{"compound": "MgRuCoSi", "space_group": "F-43m", "system": "on the lattice of MgRuRhSi", "method": "DFT-LDA", "mean density of states in a window of roughly ±0.2 eV centred on EF [states/eV per atom]": 0.662, "⟨vF⟩ [10⁵ m/s]": 3.962, "maximum site-projected spin moment [μ_B]": 0.000}
{"compound": "Hf2B", "space_group": "R3m", "method": "r2SCAN+SOC", "mean density of states in a window of roughly ±0.2 eV centred on EF [states/eV per atom]": 0.542}
{"compound": "BaCoNiAs2", "space_group": "I-4m2", "method": "GGA-PBEsol", "mean density of states in a window of roughly ±0.2 eV centred on EF [states/eV per atom]": 0.946, "spin polarization near EF [%]": -16.08, "VRH shear modulus G [GPa]": 30.26, "modulus of elasticity (Hill average) [GPa]": 80.10, "elastic stiffness constant C11 [GPa]": 133.8, "elastic stiffness constant C12 [GPa]": 22.37}
{"compound": "TiNb2Si6", "space_group": "C222", "method": "BEEF-vdW", "mean density of states in a window of roughly ±0.2 eV centred on EF [states/eV per atom]": 0.264}
{"compound": "CaZnSi3", "space_group": "I4mm", "method": "r2SCAN+SOC", "mean density of states in a window of roughly ±0.2 eV centred on EF [states/eV per atom]": 0.264}
{"compound": "ordered Sn0.5Ge1.5C", "space_group": "P3m1", "method": "HSE", "mean density of states in a window of roughly ±0.2 eV centred on EF [states/eV per atom]": 0.101, "VRH shear modulus G [GPa]": 72.18, "modulus of elasticity (Hill average) [GPa]": 177.5, "elastic stiffness constant C11 [GPa]": 202.9, "elastic stiffness constant C12 [GPa]": 64.34, "elastic stiffness constant C13 [GPa]": 47.08}
{"compound": "MnV4W", "space_group": "F-43m", "method": "GGA-PBEsol", "mean density of states in a window of roughly ±0.2 eV centred on EF [states/eV per atom]": 0.902, "spin polarization near EF [%]": 57.93, "VRH shear modulus G [GPa]": 77.80, "modulus of elasticity (Hill average) [GPa]": 206.8, "elastic stiffness constant C11 [GPa]": 307.0, "elastic stiffness constant C12 [GPa]": 148.5}
{"compound": "Ta4Nb3", "space_group": "P6/mmm", "system": "-3.6% biaxial strain in the (0001) plane, other dimensions held", "method": "AM05", "mean density of states in a window of roughly ±0.2 eV centred on EF [states/eV per atom]": 0.793, "strain energy [meV/atom]": 73.76, "average of the two in-plane principal stresses (tension taken as positive) [GPa]": -20.05}